First-principles data

At the r2SCAN+rVV10 level, the reaction N-H* + HfCp2Me2 → N-Hf(C5H5)2Me* + CH4 (HfCp2Me2 = bis(cyclopentadienyl)dimethylhafnium) at a full inhibitor layer of acetic acid (bound by AcOH + NH2* → C2H3O2* + NH3; 4.3 per nm²), less one molecule per cell, on a-Si<sub>3</sub>N<sub>4</sub> with 4.3 NH<sub>2</sub>/nm² and 4.3 NH/nm² (1.16 nm² cell) (remark: not checked against measurements; its edge-sharing tetrahedra may be unusually reactive; one patch of a glass that a learned potential made; the slab has a lower form) shows a transition-state level, with the zero of energy at the separated reactants of 0.66 eV, a transition-state energy relative to the adsorbed state of 1.59 eV, a change in transition-state energy due to the inhibitor (inhibited − uninhibited, most favorable site on each) of 0.60 eV, an E(adsorbed products) − E(separated reactants) of -1.46 eV and a ΔE<sub>r</sub> for non-interacting reactants going to non-interacting products of -1.30 eV.
According to ωB97M-V//r2SCAN+rVV10, the reaction [C5H9O2]* + Ru(EtCp)2 → EtCp* + [C5H9O2]Ru(EtCp) (Ru(EtCp)2 = bis(ethylcyclopentadienyl)ruthenium) at a full inhibitor layer of pivalic acid (bound by tBuCOOH + OH* → C5H9O2* + H2O; 2.8 per nm²), less one molecule per cell, on OH-terminated amorphous SiO<sub>2</sub> (4.1 OH nm⁻²) (1.45 nm² cell) (remark: not checked against measurements; from a constrained structure, not a true saddle; one patch of a glass that a learned potential made; the slab has a lower form) has a transition-state level, with the zero of energy at the separated reactants of 4.11 eV and a transition-state energy relative to the adsorbed state of 5.19 eV.
At the optB88-vdW//r2SCAN+rVV10 level, the reaction Ru(C6H6)(chd) → Ru(chd)* + C6H6* (Ru(C6H6)(chd) = (benzene)(1,3-cyclohexadiene)ruthenium) at a full inhibitor layer of butanethiol (bound by BuSH → C4H9S* + ½ H2; 5.7 per nm²) on clean Ru(0001) (1.57 nm² cell) (remark: not checked against measurements; a surface atom is drawn up, over an unknown barrier; the top may be a constrained point on the way into the layer) shows a transition-state level, with the zero of energy at the separated reactants of 6.61 eV and a change in transition-state energy due to the inhibitor (inhibited − uninhibited, most favorable site on each) of 9.00 eV.
At the optB88-vdW//r2SCAN+rVV10 level, the reaction [C4H10O3P]H* + Hf(NMe2)4 → [C4H10O3P]Hf(NMe2)3* + HNMe2 (Hf(NMe2)4 = tetrakis(dimethylamido)hafnium) at a full inhibitor layer of butylphosphonic acid (bound by BuPO3H2 → PC4H10O3* + ½ H2; 5.4 per nm²), less one molecule per cell, on clean W(110) (1.48 nm² cell) (remark: not checked against measurements; the reference layer relaxed to a lower form) shows a transition-state level, with the zero of energy at the separated reactants of 0.50 eV and a transition-state energy relative to the adsorbed state of 1.40 eV.
According to r2SCAN+rVV10, the reaction O-H* + Ru(tmm)(CO)3 → O-Ru(CO)3(tmm·H)* (Ru(tmm)(CO)3 = tricarbonyl(trimethylenemethane)ruthenium) at a full inhibitor layer of 3-hexyne (bound by hexyne + H* → C6H11*; 2.8 per nm²) on Cu2O(100) with 5.6 bridging OH per nm² (a model of copper's native oxide) (1.43 nm² cell) (remark: not checked against measurements) has a transition-state level, with the zero of energy at the separated reactants of 2.14 eV, a transition-state energy relative to the adsorbed state of 2.67 eV, a change in transition-state energy due to the inhibitor (inhibited − uninhibited, most favorable site on each) of 1.95 eV and an E(adsorbed products) − E(separated reactants) of 1.27 eV.
At the r2SCAN+rVV10 level, the reaction Hf(NMe2)4 → HfC8H24N4(H)* (in which the surface's O-H bond parts, with what it took from the surface in brackets; Hf(NMe2)4 = tetrakis(dimethylamido)hafnium) at a full inhibitor layer of aniline (bound by aniline + OH* → C6H6N* + H2O; 4.2 per nm²), less one molecule per cell, on OH-terminated amorphous HfO<sub>2</sub> (6.7 OH nm⁻²) (1.19 nm² cell) (remark: not checked against measurements; from a constrained structure, not a true saddle; one patch of a glass that a learned potential made) shows a transition-state level, with the zero of energy at the separated reactants of -0.92 eV, a transition-state energy relative to the adsorbed state of 0.01 eV and a change in transition-state energy due to the inhibitor (inhibited − uninhibited, most favorable site on each) of 1.53 eV.
At the rev-vdW-DF2//r2SCAN+rVV10 level, the reaction RuO4 → RuO3* + O* at a full inhibitor layer of ethanethiol (bound by EtSH → C2H5S* + ½ H2; 5.0 per nm²) on clean TiN(100) (1.78 nm² cell) (remark: not checked against measurements; from a constrained structure, not a true saddle; other bonds change too; the inhibitors move aside, over an unknown barrier) shows a transition-state level, with the zero of energy at the separated reactants of -3.98 eV and a change in transition-state energy due to the inhibitor (inhibited − uninhibited, most favorable site on each) of 1.64 eV.
At the ωB97M-V//r2SCAN+rVV10 level, the reaction O-H* + AlMe2(OiPr) → O-AlMe(OiPr)* + CH4 (AlMe2(OiPr) = isopropoxodimethylaluminium) at a full inhibitor layer of aniline (bound by aniline + OH* → C6H6N* + H2O; 4.5 per nm²), less one molecule per cell, on OH-terminated amorphous Al<sub>2</sub>O<sub>3</sub> (7.2 OH nm⁻²) (1.11 nm² cell) (remark: not checked against measurements; an unconfirmed saddle; one patch of a glass that a learned potential made; other bonds change too; the slab has a lower form) shows a transition-state level, with the zero of energy at the separated reactants of -0.56 eV, a transition-state energy relative to the adsorbed state of 0.62 eV and a change in transition-state energy due to the inhibitor (inhibited − uninhibited, most favorable site on each) of 1.17 eV.